Within DFT (r2SCAN), a Zn atom (bonded to 4 O; 3.83 Å from the defect) at interstitial H (charge +1; as a hydroxyl; nearest metals Zn at 2.4 Å, Zn at 2.5 Å, In at 2.6 Å, Ga at 2.9 Å and In at 3.0 Å) in amorphous InGaZnO4 quenched at 3 K/ps (remark: not checked against measurements; a learned potential made the glass; includes a lasting rearrangement of the glass; without the cell's charged background, about 0.2 eV higher per unit of positive charge; with the core hole its sign may differ) is found to have an initial-state Zn 1s core-level shift (CLS) from the mean Zn binding energy in the defect-free film of 0.13 eV and an initial-state zinc 1s core-electron binding energy minus that of the same atom without the defect of 0.00 eV.
Within rev-vdW-DF2, an adlayer of SiH on Si-terminated tetragonal MoSi2(112) (1.24 nm² cell) (remark: not checked against measurements; the surface itself rearranges) is found to have an average formation energy per adsorbate with respect to SiH4 and H2 gases, 13.7 adsorbates/nm² of -0.06 eV.
gaseous RhCl2(NH2)⁻ (doublet, anion of: amidodichlororhodium) was studied in ωB97X-D3(BJ), where its Rh–Cl distance (center to ligand) equals 2.340 Å, its Rh-N internuclear distance equals 1.868 Å, its Cl–Rh–Cl valence angle equals 170 deg and its θ(Cl–Rh–N) equals 95 deg.
tetragonal (P42/nmc) ZrO2 with Ba on 3.12% of the cation sites and compensating vacancies on 1.56% of the O sites (clamped to the polar phase's (111) plane at +1% biaxial strain, in its own lowest orientation, one quasi-random Zr31BaO63 cell) was studied in r2SCAN+rVV10 (remark: this method missed its lab check; the tetragonal cell is distorted, and is tetragonal only on average), where its film energy relative to the polar orthorhombic phase (Pca2_1) film equals 18.4 meV per formula unit.
Within B3LYP-D4/C-PCM with no outer waters, aqueous [MoOF3(H2O)2] (distorted octahedral, doublet) is found to have an internuclear distance between the most positively charged H and the O bonded to it of 0.974 Å, a zero-point energy (ZPE) of 152.6 kJ mol⁻¹ and a co-ordination number of the molybdenum centre of 6.
Nitrogen vacancies in β-N4Si3 (2c (on the threefold axis) N site, charge +1, no free-carrier scattering, 1e20 defects/cm³, averaged over directions) was studied in r2SCAN + T-matrix and Boltzmann transport (remark: this method missed its lab check on dopants that give free carriers; the defect's scattering is probably a little low; this method makes the pure crystal's conductivity far too high; a lower structure may have been missed; this charge state may not be the stable one), where its k_L (T = 200 K) equals 155 W/mK, its k_L (T = 400 K) equals 80.5 W/mK and its k_L (T = 600 K) equals 55.6 W/mK.
Al-site Hf in sapphire (Al2O3) (net spin 0 μB at charge -1 and 1 μB at charge -2) was studied in DD-r2SCAN + one-dimensional multiphonon theory with HSE06 coupling (remark: depends on where the coupling is taken; such values missed their lab check badly, and real capture can be far faster), where its electron capture cross section by direct multiphonon emission at 300 K for the defect in charge state -1 equals 2e-18 cm².
the gas-phase reaction Al(CH3CH(CH2)CH3)2(CH3O) → Al(CH3CH(CH2)CH3)(CH3O)(CH3) + CH3CHCH2 was studied in ωB97M-V//PBE0-D3(BJ) (remark: this method missed its lab check on main-group barriers), where its ΔH‡ at 298 K for one step equals 160.7 kJ mol⁻¹.
HfCl4 adsorbed on a full inhibitor layer of ethanol (bound by EtOH → C2H5O* + ½ H2; 4.7 per nm²), less one molecule per cell, on clean Cu(111) (1.48 nm² cell) was studied in rev-vdW-DF2//r2SCAN+rVV10 (remark: not checked against measurements; includes a rearrangement of the surface; the inhibitors move aside, over an unknown barrier), where its molecular adsorption energy (negative if bound) equals -2.11 eV.
Within r2SCAN+rVV10, (Y, Nb)-codoped t-HfO2 (P42/nmc) with dopants on 6.25% and 6.25% of cation sites, respectively (stress-free, one quasi-random Hf28Y2Nb2O64 cell) (remark: not checked against measurements; the tetragonal cell is distorted, and is tetragonal only on average; the cell is held, and may deform if free) is found to have an ε_∞ (mean) of 4.79.
Within B2GP-PLYP-D3(BJ)//ωB97X-D3(BJ), gaseous CoCp(CNMe) (name: (cyclopentadienyl)(methyl isocyanide)cobalt) (remark: not checked against measurements) is found to have an adiabatic ionization potential of 6.59 eV and an electron affinity (adiabatic) of 0.28 eV.
Within HSE06-D3(BJ)//r2SCAN+rVV10, the etch step (*O)3Si(OH) + HF(g) + HF(g) → (*O)2SiF(OH) + *OH + HF(g) (HF breaking the Si-O back bond, with a second HF as the proton's relay) on a-SiO2 with a free-OH surface coverage of 1.4 groups/nm² (at the Si that starts bonded to O at 1.62, O at 1.63, O at 1.65 and O at 1.66 Å, whose 1.66 Å bond breaks, 1.45 nm² cell) (remark: one patch of a glass that a learned potential made; one site of one small amorphous model; the surface is metastable, as it has a lower form) is found to have a calculated electronic band gap of the thin slab prior to the step, with surface states included of 6.89 eV, an E_HOMO (slab, before reaction, vs. vacuum) of -8.95 eV, a slab LUMO energy vs. vacuum before the reaction step of -2.05 eV, a calculated electronic gap of the thin slab model at the TS geometry, counting surface states of 6.90 eV, a calculated thin-slab band gap including surface states after the reaction step and removal of any gaseous product of 7.14 eV and a slab HOMO energy vs. vacuum after reaction, with any gas-phase product removed of -8.70 eV.